- bare Ru(0001), band of the bend of CH bonded to two C and Ru (mixed with the skeletal bend at CH bonded to two C and Ru; the 5th highest in wavenumber of 7 such; one mode per cell) at the reacting site after the step aniline → NHPh* + H* (aniline dissociates at a bond to H), 1.0 nm² cell: r2SCAN+rVV10 (remark: not checked against measurements; the product may have lower forms) infrared intensity (per cell, field normal to the surface) 0.2 km/mol
- SiO2(101) (α-cristobalite, 4.9 single silanols/nm²), band of the antisymmetric C-H stretch of CH2 bonded to C and N (one mode per cell) at the reacting site after the step O-H* + SiMe3(NEt2) → O-SiMe2(NEt2)* + CH4, cell covering 1.6 square nanometres: rev-vdW-DF2 (remark: not checked against measurements; the product may have lower forms) infrared intensity (per cell, field normal to the surface) 0.0 km/mol
- β-Si3N4(0001) with 6.0 NH2 and 6.0 NH per nm², band of the Si-N stretch of NH2 bonded to Hf and Si (one mode per cell) at the reacting site after the step N-H* + Hf(NEtMe)4 → N-Hf(NEtMe)3* + HNEtMe, 1.5 nm² cell: PBEsol (remark: not checked against measurements; the product may have lower forms) infrared intensity (per cell, field normal to the surface) 58 km/mol
- MgO(111) covered with bridging OH at 13.1 per square nanometre, band of the symmetric N-C stretch of CH3 bonded to N (3 modes per cell) at the reacting site after the step O-H* + Hf(NMe2)4 → O-Hf(NMe2)3* + HNMe2, cell covering 0.9 square nanometres: rev-vdW-DF2 (remark: not checked against measurements; the product may have lower forms) infrared intensity (per cell, field normal to the surface) 26 km/mol